Computed values

Within r2SCAN+rVV10, the reaction Ru(chd)(CO)3 → C9H7O3Ru* + H* (by C-H scission; Ru(chd)(CO)3 = tricarbonyl(1,3-cyclohexadiene)ruthenium) at a full inhibitor layer of butanethiol (bound by BuSH → C4H9S* + ½ H2; 5.7 per nm²), less one molecule per cell, on bare Ru(0001) (1.57 nm² cell) (remark: an unconfirmed saddle) is found to have a Bader charge of the reacting C atom at the transition state of -0.04 e and a Bader charge of the reacting H atom at the transition state of -0.16 e.
Within r2SCAN+rVV10, the reaction Mo(cht)(CO)3 → C10H7MoO3* + H* (by C-H scission; Mo(cht)(CO)3 = tricarbonyl(cycloheptatriene)molybdenum) at a full inhibitor layer of acetic acid (bound by AcOH → C2H3O2* + ½ H2; 7.4 per nm²), less one molecule per cell, on W (110), bare (1.48 nm² periodic slab model) is found to have a Bader charge of the reacting C atom at the transition state of -0.07 e and a Bader charge of the reacting H atom at the transition state of -0.15 e.
Within r2SCAN+rVV10, the reaction Hf(NMe2)4 → C8H23HfN4* + H* (by C-H scission; Hf(NMe2)4 = tetrakis(dimethylamido)hafnium) at a full inhibitor layer of methanethiol (bound by MeSH → CH3S* + ½ H2; 6.1 per nm²), less one molecule per cell, on Cu (111), bare (1.48 nm² periodic slab model) (remark: the inhibitors move aside, over an unknown barrier) is found to have a Bader charge of the reacting C atom at the transition state of 0.55 e and a Bader charge of the reacting H atom at the transition state of -0.25 e.
The reaction SiH2Cl2(g) + H* → SiH2Cl* + HCl(g) (exchange with a surface group; the two bonds swap partners) at a surface C atom on (000-1) face of 4H-SiC terminated by hydrogen (computational cell spanning 0.98 nm^2) was studied in r2SCAN+rVV10 (remark: charges from the smooth valence density), where its Bader charge of the reacting C atom at the transition state equals -2.46 e, its Bader charge of the reacting H atom at the transition state equals 0.25 e, its Bader charge of the reacting Si atom at the transition state equals 2.69 e and its Bader charge of the reacting Cl atom at the transition state equals -0.62 e.
Within r2SCAN+rVV10, the reaction triazole → C2H2N3* + H* (by C-H scission; triazole = 1,2,4-triazole) on Mo (110), bare (1.12 nm² periodic slab model) is found to have a Bader charge of the reacting C atom at the transition state of 0.39 e and a Bader charge of the reacting H atom at the transition state of -0.10 e.
The reaction [C4H10O2Si]H* + RuO4 → [C4H10O2Si]ORuO2(OH)* at a full inhibitor layer of butyltrihydroxysilane (bound by Si(nBu)(OH)3 + H* → SiC4H11O2* + H2O; 2.8 per nm²), less one molecule per cell, on non-crystalline SiO2 with 4.1 surface OH groups per square nanometer (1.45 nm² periodic slab model) was studied in r2SCAN+rVV10 (remark: an unconfirmed saddle; one patch of a glass that a learned potential made; the slab has a lower form), where its Bader charge of the reacting C atom at the transition state equals -0.09 e and its Bader charge of the reacting H atom at the transition state equals 0.40 e.